Simulation summary

clean (100) facet of TiN, ordered monolayer of the phosphonic acid C12H27O3P (R-PO(OH)2 → RPO3H* + ½ H2, R = dodecyl), 3.74 molecules per nm², 1 per cell / rev-vdW-DF2 (remark: this kind of calculation missed its lab check; such tilts were far too large) / polar angle of the tail axis measured from the substrate normal: 53 deg
clean Ru(0001), ordered monolayer of the phosphonic acid C11H26NO3P (R-PO(OH)2 → RPO3H* + ½ H2, R = 11-aminoundecyl), 3.17 molecules per nm², 1 per cell / rev-vdW-DF2 (remark: this kind of calculation missed its lab check; such tilts were far too large) / polar angle of the tail axis measured from the substrate normal: 54 deg
clean Co(0001), ordered monolayer of the phosphonic acid C11H23O3P (R-PO(OH)2 → RPO3H* + ½ H2, R = undec-10-enyl), 3.17 molecules per nm², 1 per cell / rev-vdW-DF2 (remark: this kind of calculation missed its lab check; such tilts were far too large) / polar angle of the tail axis measured from the substrate normal: 58 deg
bare monoclinic HfO2(001), ordered monolayer of the thiol C12H23F3S (R-SH → RS* + H*, R = 12,12,12-trifluorododecyl, H* on a surface anion), 3.79 molecules per nm², 1 per cell / rev-vdW-DF2 (remark: this kind of calculation missed its lab check; such tilts were far too large) / polar angle of the tail axis measured from the substrate normal: 49 deg
bare Ag(111), ordered monolayer of the phosphonic acid C8H19O3P (R-PO(OH)2 → RPO3H* + ½ H2, R = octyl), 4.63 molecules per nm², 1 per cell / rev-vdW-DF2 (remark: this kind of calculation missed its lab check; such tilts were far too large) / polar angle of the tail axis measured from the substrate normal: 38 deg
clean Au(111), ordered monolayer of the phosphonic acid C10H6F17O3P (R-PO(OH)2 → RPO3H* + ½ H2, R = 1H,1H,2H,2H-perfluorodecyl), 3.43 molecules per nm², 1 per cell / rev-vdW-DF2 (remark: this kind of calculation missed its lab check; such tilts were far too large; without the herringbone reconstruction) / polar angle of the tail axis measured from the substrate normal: 36 deg
clean Mo(110), ordered monolayer of the alkyne C12H5F17 (R-C≡CH → RCC* + ½ H2, R = 1H,1H,2H,2H-perfluorodecyl), 2.38 molecules per nm², 1 per cell / rev-vdW-DF2 (remark: this kind of calculation missed its lab check; such tilts were far too large) / polar angle of the tail axis measured from the substrate normal: 52 deg
β-Si3N4(0001) terminated with 6.0 OH nm⁻² and 6.0 NH nm⁻², ordered monolayer of the aminosilane C22H49NSi (O-H* + R-SiMe2(NMe2) → O-SiMe2R* + HNMe2, R = octadecyl), 2 molecules per nm², 1 per cell / rev-vdW-DF2 (remark: this kind of calculation missed its lab check; such tilts were far too large) / polar angle of the tail axis measured from the substrate normal: 68 deg
bare Cu(111), ordered monolayer of the phosphonic acid C18H39O3P (R-PO(OH)2 → RPO3* + H2, R = octadecyl), 4.55 molecules per nm², 1 per cell / rev-vdW-DF2 (remark: this kind of calculation missed its lab check; such tilts were far too large) / polar angle of the tail axis measured from the substrate normal: 39 deg
bare rutile TiO2(110), ordered monolayer of the thiol C8H18S (R-SH → RS* + H*, R = octyl, H* on a surface anion), 2.61 molecules per nm², 1 per cell / rev-vdW-DF2 (remark: this kind of calculation missed its lab check; sensitive to the slab's thickness; such tilts were far too large) / polar angle of the tail axis measured from the substrate normal: 65 deg
alpha-phase Al2O3 with a clean exposed (0001) plane, ordered monolayer of the carboxylic acid C12H24O2 (R-COOH → RCOO* + H*, R = undecyl, H* on a surface anion), 2.56 molecules per nm², 1 per cell / rev-vdW-DF2 (remark: this kind of calculation missed its lab check; such tilts were far too large) / polar angle of the tail axis measured from the substrate normal: 64 deg
unmodified ZrO2(-111) in the monoclinic phase, ordered monolayer of the carboxylic acid C5H10O2 (R-COOH → RCOO* + H*, R = butyl, H* on a surface anion), 2.25 molecules per nm², 1 per cell / rev-vdW-DF2 (remark: this kind of calculation missed its lab check; such tilts were far too large) / polar angle of the tail axis measured from the substrate normal: 95 deg
clean (111) facet of Cu2O, ordered monolayer of C6H6O (R-OH → RO* + H*, R = phenyl, H* on a surface anion), 3.23 molecules per nm², 1 per cell / rev-vdW-DF2 (remark: this kind of calculation missed its lab check; such tilts were far too large; a non-stoichiometric surface may be more stable; includes a rearrangement of the surface) / polar angle of the tail axis measured from the substrate normal: 56 deg
bare Ta(110), ordered monolayer of the phosphonic acid C12H27O3P (R-PO(OH)2 → RPO3* + H2, R = dodecyl), 4.35 molecules per nm², 1 per cell / rev-vdW-DF2 (remark: this kind of calculation missed its lab check; such tilts were far too large) / polar angle of the tail axis measured from the substrate normal: 37 deg